Simulation summary

| Crystal | Space group | System | Theory | Remark | Result | measured |
|---|---|---|---|---|---|---|
| Ta2Ni2GeSi | Pmc21 | (010) surface, 7.1 Å film | HSE06 | doubtful: it includes the strain energy of another functional's geometry | specific surface energy 2.67 J/m2 | - |
| RhPt3Zn4 | P4/mmm | substitutional Pd on the Pt site (site 2 of 3), x_Pd = 16.7% | PBEsol | - | density of states N(E) averaged over approximately E_F ± 0.4 eV 0.250 states/eV per atom | - |
| Hf2ZrFe9 | R-3m | substitutional Ti on the Zr site, 1 out of 4 | r2SCAN | doubtful | lattice constant a 4.937 Å; length of lattice vector c 23.85 Å; mean distance between the dopant and its 20 nearest neighbours 3.087 Å; relative change in mean atomic volume -0.442 % | - |
| BaAl2S4 | I422 | (100) surface, 3.8 Å film | LDA | - | computed band gap 2.75 eV | bulk BaAl2S4 (cubic, Pa-3): band gap = 4.1 eV |
| In4Al3P3As4 | Cm | Si substituting for Al (site 2 of 3), 1 in 9 | r2SCAN | - | computed HOMO-LUMO energy gap ΔE_HL 0.000 eV | - |
| double perovskite CaHe2ZrF6 | - | - | PBEsol | doubtful | hole effective mass (harmonic mean over directions) 4.559 m_e | - |
| Ca2Pd2Cu4P5 | I4/mmm | neutral Pd vacancy, 26 atoms per supercell, pure elements as reference | r2SCAN+SOC | - | defect formation enthalpy ΔH_f 0.76 eV | - |
| LiSnBr3 | R3c | (11-20)-oriented surface, 10.8 Å thick layer | HISS | - | CBM depth below vacuum 3.47 eV | - |